Computed values

Calculations on K2MgCl2I2 (I4/mmm) with DFT (r2SCAN) yield a hole mass (harmonic mean over directions) of 1.139 m_e and a median energy of the optical transitions of 8.632 eV.
With DFT (PBEsol), we obtain for tetragonal Sn$_2$OF$_2$ (P4$_2$/nmc, No. 137) a hole mass (harmonic mean over directions) of 1.311 m_e.
With r²SCAN+rVV10, we obtain for tetragonal ordered TiAuAl$_{0.5}$In$_{0.5}$ (P$\bar{4}$m2, No. 115) a hole mass (harmonic mean over directions) of 1.313 m_e.
With SCC-DFTB+LJ (tight binding), we obtain for monoclinic C$_{24}$H$_{28}$N$_2$O$_4$ (C2/c, No. 15) (at 3 GPa) a hole mass (harmonic mean over directions) of 3.344 m_e.
With rVV10, we obtain for C10H12O8 (P-1) (remark: doubtful: the cell isn't fully relaxed) a hole mass (harmonic mean over directions) of 5.229 m_e.
With MVS, we obtain for monoclinic HfZrSeO$_5$ (Pm, No. 6) (-1.5% uniaxial strain along [010]) (remark: doubtful) a hole mass (harmonic mean over directions) of 0.607 m_e.
With DFT (PBEsol), we obtain for cubic Y$_2$MnS$_4$ (Fd$\bar{3}$m, No. 227) (+1% uniaxial strain along [001]) a hole mass (harmonic mean over directions) of 0.435 m_e, a largest spin moment on one atom of 4.224 μB, a magnetocrystalline anisotropy (positive for an easy axis) of 0.000 meV/atom, a magnetocrystalline anisotropy per volume (positive for an easy axis) of -0.002 MJ/m³, an orbital moment of the most magnetic element of 0.003 μB and an energy relative to the unstrained cell of 0.370 meV/atom.
Calculations on monoclinic C$_6$H$_6$IP (P2$_1$/m, No. 11) (at 2 GPa) with DFT (LDA) yield a hole mass (harmonic mean over directions) of 1.921 m_e.
With MS-B86bl, we obtain for monoclinic SrO$_2$ (C2/c, No. 15) (+0.75% shear strain between [010] and [001]) (remark: doubtful: the differences between the cells may be largely numerical noise or rounding) a hole mass (harmonic mean over directions) of 1.724 m_e.
With rVV10, we obtain for 1T-PtS$_2$ (+3% biaxial strain in the (10-10) plane) (remark: doubtful: the gap is so narrow that the bands may be inverted) a hole mass (harmonic mean over directions) of 0.404 m_e.
Calculations on orthorhombic PbSnSSe (Pmm2, No. 25) with DFT (r2SCAN) (remark: doubtful) yield a hole mass (harmonic mean over directions) of 0.202 m_e.
With mBEEF, we obtain for BaSn2O3 (C2/c) a hole mass (harmonic mean over directions) of 0.765 m_e.
Calculations on CaF2 (Fm-3m) with DFT (r2SCAN) yield a hole mass (harmonic mean over directions) of 2.002 m_e.
Calculations on orthorhombic CSe$_2$ (Pbcn, No. 60) (at 6 GPa) with r²SCAN+D3(BJ) (remark: doubtful) yield a hole mass (harmonic mean over directions) of 0.379 m_e.
Calculations on CsRbPtCl4Br2 (I-4m2) with MS-PBEl yield a hole mass (harmonic mean over directions) of 2.662 m_e.
With hybrid DFT (HSE06), we obtain for monoclinic K$_7$Au$_5$Sb$_4$O$_{16}$ (P2, No. 3) (on the lattice of K7Ag5Sb4O16) (remark: doubtful) a hole mass (harmonic mean over directions) of 2.098 m_e.